BLYP gives La2Se2HF (P-6m2) a bulk modulus of 66 GPa.

MACE-MPA-0 (machine-learned potential) gives Nb5Pt2 (I4/mmm) a bulk modulus of 193 GPa.